{"formula": "interstitial Ru in amorphous Zn2SiO4", "case": "charge state +2, EF at midgap, averaged over the lowest-energy site of each cell", "xc": "DD-PBE0 on r2SCAN geometries", "remark": "not checked against measurements; a learned potential made the glass", "solution energy (atomic Ru reference) [eV]": -4.08}
{"formula": "SiOCN (amorphous, 11 at% H, model formula Si40O40N18C10H14)", "case": "one CH4 molecule, lowest-energy interstitial site of one cell, centre 2.6 Å from the nearest pristine host atom, shortest nonbonded contact H···H 2.35 Å", "xc": "r2SCAN on r2SCAN+rVV10 geometries", "remark": "not checked against measurements; the glass is a bond-switching model", "E_sol (vs. free gas, < 0 if bound) [eV]": -0.11}
{"formula": "ZrN", "sg": "Fm-3m", "case": "interstitial Cl, most stable site, Cl takes a site of N and pushes that atom out, Cl next to 4 N and 6 Zr, host N displaced off the lattice sites, Cl taken from Cl2 gas", "xc": "r2SCAN+rVV10 on rescaled r2SCAN geometries", "remark": "not checked against measurements; the small cell strains the interstitial, raising its energy", "energy of solution ΔE_sol (ZPE not included) [eV]": 6.28, "solution energy E_sol with r²SCAN ZPE [eV]": 6.33}
{"formula": "an extra Li atom in amorphous SiOCN with 11% H", "case": "charge 0, mean over cells' lowest sites", "xc": "PBEsol on r2SCAN geometries", "remark": "not checked against measurements; the glass is a bond-switching model; charge or spin leaves the guest in some cells", "formation energy with μ_Li = E(bulk Li) [eV]": 0.05, "solution energy (atomic Li reference) [eV]": -1.62}
{"formula": "an extra Ca atom in organosilicate glass (SiCOH) with one methyl group to each Si", "case": "charge +2, Fermi level at mid-gap, mean over cells' lowest sites", "xc": "DD-PBE0 on r2SCAN geometries", "remark": "not checked against measurements; the glass is a bond-switching model", "solution energy (atomic Ca reference) [eV]": -3.40}
{"formula": "TiSi2", "sg": "Fddd", "case": "Mo substituting for Si, rich conditions defined by equilibrium with the elemental solids or by vacancy formation energies falling to zero, other intermetallic or compound phases disregarded", "xc": "r2SCAN", "remark": "not checked against measurements", "heat of solution of bulk molybdenum at the Ti-rich limit [eV]": 0.86, "heat of solution of bulk molybdenum at the Si-rich limit [eV]": 1.65}
{"formula": "interstitial Ca in amorphous InGaZnO4", "case": "charge state +2, EF at midgap, averaged over the lowest-energy site of each cell", "xc": "r2SCAN+rVV10 on r2SCAN geometries", "remark": "not checked against measurements; a learned potential made the glass", "formation energy with μ_Ca = E(bulk Ca) [eV]": -6.30, "solution energy (atomic Ca reference) [eV]": -8.54}
{"formula": "Ta2C", "sg": "P-3m1", "case": "Cu on C's site", "xc": "optB86b-vdW on r2SCAN geometries", "remark": "not checked against measurements", "defect formation energy of dissolved Cu, carbon chemical potential from diamond, Cu from its bulk [eV]": 5.79}
{"formula": "interstitial Ru in amorphous ZrO2", "case": "charge state +2, EF at midgap, averaged over the lowest-energy site of each cell", "xc": "PBEsol on r2SCAN geometries", "remark": "not checked against measurements; a learned potential made the glass", "formation energy with μ_Ru = E(bulk Ru) [eV]": 1.88, "solution energy (atomic Ru reference) [eV]": -5.88}
{"formula": "porous low-k organosilicate glass (SiCOH) with two methyl groups per three Si atoms (simulated as Si27C18O45H54)", "case": "one Ne atom, at the minimum-energy site of one simulation cell, centre 3 Å from the closest atom of the guest-free glass, closest contact Ne···H = 2.99 Å", "xc": "r2SCAN on r2SCAN+rVV10 geometries", "remark": "not checked against measurements; the glass is a bond-switching model", "E_sol (vs. free gas, < 0 if bound) [eV]": -0.05}
{"formula": "Ti2CN", "sg": "I41/amd", "case": "interstitial Si, an ordered alloy", "xc": "PBEsol on r2SCAN geometries", "remark": "not checked against measurements", "heat of solution of Si from bulk silicon [eV]": 6.77}
{"formula": "AlNi", "sg": "Pm-3m", "case": "Ag substituting for Ni", "xc": "optB86b-vdW on r2SCAN geometries", "remark": "not checked against measurements", "Ag impurity formation energy, referenced to bulk Ag and bulk Ni [eV]": 1.68}